With DFT-HSE06, we obtain for Ca3MoO6 (space group R-3) an ε_∞ of 3.71, a lowest optical phonon frequency ω_opt(Γ) of 112 cm^-1 and a highest Γ-point phonon frequency including LO–TO splitting of 801 cm^-1.

With PBE0, we obtain for Na3Sr2SbO6 (space group Fddd) an ε_∞ of 3.00, a lowest optical phonon frequency ω_opt(Γ) of 66 cm^-1 and a highest Γ-point phonon frequency including LO–TO splitting of 600 cm^-1.

Calculations on Sc2MoO6 (space group P321) with PBE0 yield an ε_∞ of 4.78, a lowest optical phonon frequency ω_opt(Γ) of -19 cm^-1 and a highest Γ-point phonon frequency including LO–TO splitting of 845 cm^-1.

With DFT-HSE06, we obtain for KSmPdO3 (space group C2/m) an ε_∞ of 4.29, a lowest optical phonon frequency ω_opt(Γ) of 81 cm^-1 and a highest Γ-point phonon frequency including LO–TO splitting of 772 cm^-1.

Calculations on ordered Mg0.2Zn0.8O (space group Cmc21) with r2SCANh yield an ε_∞ of 3.61, a lowest optical phonon frequency ω_opt(Γ) of 104 cm^-1 and a highest Γ-point phonon frequency including LO–TO splitting of 648 cm^-1.

With DFT-r2SCAN, we obtain for wurtzite aluminium nitride an ε_∞ of 4.20, a lowest optical phonon frequency ω_opt(Γ) of 250 cm^-1, a highest Γ-point phonon frequency including LO–TO splitting of 924 cm^-1 and a mean polar phonon frequency of 653 cm^-1. As measured, it has an electronic permittivity of 4.6.

Calculations on CaZnOSe (space group P63mc) with DFT-r2SCAN yield an ε_∞ of 4.90, a lowest optical phonon frequency ω_opt(Γ) of 56 cm^-1, a highest Γ-point phonon frequency including LO–TO splitting of 602 cm^-1 and a mean polar phonon frequency of 188 cm^-1.

Calculations on scandium tellurate (Sc2TeO6) (space group P321) with DFT-r2SCAN yield an ε_∞ of 4.06, a lowest optical phonon frequency ω_opt(Γ) of 116 cm^-1, a highest Γ-point phonon frequency including LO–TO splitting of 795 cm^-1, an ω_min of the polar optical modes of 142 cm^-1 and a zero-frequency birefringence of 0.051.

Calculations on dmitryivanovite (calcium monoaluminate) with DFT-r2SCAN yield an ε_∞ of 2.81, a lowest optical phonon frequency of 75 cm^-1, a highest Γ-point phonon frequency including LO–TO splitting of 934 cm^-1 and a Pekar factor 1/ε_∞ − 1/ε_0 of 0.249.

Calculations on In3GaO6 (space group R-3) with DFT-r2SCAN yield an ε_∞ of 4.24, a lowest optical phonon frequency ω_opt(Γ) of 104 cm^-1 and a highest Γ-point phonon frequency including LO–TO splitting of 671 cm^-1.

Calculations on Mg2CdO3 (space group P-3m1) with DFT-HSE06 yield an ε_∞ of 3.63, a lowest optical phonon frequency ω_opt(Γ) of 129 cm^-1 and a highest Γ-point phonon frequency including LO–TO splitting of 653 cm^-1.

With HSE06, on the structure from r2SCAN+U, we obtain for Ba2MnO3 (space group C2/c) an ε_∞ of 4.01.

With DFT-r2SCAN, we obtain for chalcopyrite Ga0.5Al0.5As an ε_∞ of 9.58.

With r2SCANh, we obtain for Ta3O7F (space group Cmmm) an ε_∞ of 4.41, a lowest optical phonon frequency ω_opt(Γ) of -155 cm^-1 and a highest Γ-point phonon frequency including LO–TO splitting of 1007 cm^-1.

With DFT-HSE06, we obtain for YAg3Se3 (space group P-31m) an ε_∞ of 7.61, a lowest optical phonon frequency ω_opt(Γ) of 34 cm^-1 and a highest Γ-point phonon frequency including LO–TO splitting of 204 cm^-1.

Calculations on K2SrTi10O22 (space group Cm) with r2SCANh yield an ε_∞ of 4.57, a lowest optical phonon frequency ω_opt(Γ) of 57 cm^-1 and a highest Γ-point phonon frequency including LO–TO splitting of 991 cm^-1.